[r²SCAN] alpha-SrSiO3(11-1) surface [C2/c, monoclinic], terminated by a half-occupied layer of O, with SiO, a half-occupied layer of O and Sr beneath: filled surface states above valence top = 0.87 eV, empty surface states below conduction bottom = 0.27 eV, tensile surface stress averaged over directions = -0.1 N/m
[r²SCAN with HSE06 band edges] BaSr3F8 [Pm-3m], Sr on Ba's site, in the growth that favours it most (remark: Its formation energy is below zero at every Fermi level, so either the crystal takes up this defect in bulk, or a competing phase that would limit it isn't listed): formation energy with Fermi level at valence band top (charge +1) = -2.08 eV, formation energy with Fermi level at valence band top (charge 0) = -0.31 eV
[HSE] trigonal K2GeF6(10-10) surface, K-terminated, with F beneath, from the bulk band edges: electron affinity = 0.3 eV
[HSE] Sr6TiO8 [Fm-3m, cubic], strontium interstitial (Sr_{i}) (remark: further charges may be stable): transition level above valence band (+2/+1) = 3.84 eV, transition level below conduction band (+2/+1) = 0.90 eV
[r²SCAN] cubic ZnSe, lithium–nitrogen defect pair (Li_{Zn}–N_{Se}): lowest energy found relative to the nearest pair (charge -2, 4.7 Å apart) = -0.24 eV
[r²SCAN] Ba6Ru3O14 [P3], (01-11) surface, ending in Ba over O: mean surface energy = 0.41 J/m², mean tensile surface stress averaged over directions = 0.2 N/m
[r²SCAN+rVV10] Eu2TeBr2 [R-3m, rhombohedral]: sizes of spin moments (with spin-orbit coupling, Eu) = 6.85 μB, net spin moment (with spin-orbit coupling) = 13.96 μB per formula unit
[r²SCAN+U] Sr3Fe2O5 [Immm, orthorhombic]: energy above hull = 15 meV/atom, density = 5.18 g/cm³
[r²SCAN with HSE06 band edges] Ca2ScSbO6 [P21/c], Ca vacancy, in the growth that favours it most (remark: further charges may be stable): formation energy with Fermi level in mid gap = 0.95 eV
[HSE] Li4GeO4 [Cmcm, orthorhombic], lithium vacancy (V_{Li}), 8g site at (0.15, 0.27, 0.25) (remark: further charges may be stable): transition level above valence band (0/-1) = 0.73 eV, transition level below conduction band (0/-1) = 5.47 eV
[r²SCAN+rVV10 with HSE06 band edges] C9H6CrO3 [P2_1/m, monoclinic], oxygen vacancy (V_{O}), Wyckoff position 4f (0.43, 0.06, 0.28): unpaired electrons (charge 0) = 0.00, unpaired electrons (charge -1) = 1
[r²SCAN] CsHIF7 [P-1, triclinic], neutral hydrogen vacancy (V_{H}), H-rich conditions: defect formation energy = 3.7 eV
[r²SCAN+rVV10] Mn2PdTe6 [P-31m]: exfoliation energy = 26.4 meV/Å², exfoliation energy = 120 meV/atom, layer states at Fermi level = 0.45 per eV per atom, layer work function = 4.81 eV, layer net moment = 6.26 μB per formula unit
[r²SCAN+rVV10 with HSE06 band edges] Cd2SeS [P-4m2, tetragonal], hydrogen at an interstitial site (H_{i}), growth conditions giving the lowest defect formation energy (remark: further charges may be stable): formation energy with Fermi level in mid gap = 1.18 eV
[r²SCAN] Sr2Ag3Au(001) surface [Cm, monoclinic], SrAu-terminated, with Ag beneath: work function = 2.5 eV
[r²SCAN with HSE06 band edges] Sr3W2O9 [C2/c], Nb on W's site (remark: further charges may be stable): zero phonon line (electron capture at charge 0) = 3.32 eV, relaxation energy (electron capture at charge 0) = 1.43 eV, mean phonon energy (electron capture at charge 0) = 55 meV, lower bound on the Huang Rhys factor (electron capture at charge 0) = 26.1, classical barrier to nonradiative capture (electron capture at charge 0) = 0.63 eV, emission peak if radiative (electron capture at charge 0) = 1.89 eV